First-principles data

With MACE-MPA-0 (machine-learned potential), we obtain for AlGaAsSb (Pmm2, no. 25) (on the lattice of GaAlPSb) a VRH shear modulus G of 28.55 GPa and a polycrystalline Young's modulus (Hill) of 76.41 GPa.
With DFT (PBEsol), we obtain for ZrHf2GeO8 (P2/m, no. 10) (-0.5% biaxial strain in the (001) plane) a CBM effective mass of 0.55 m₀.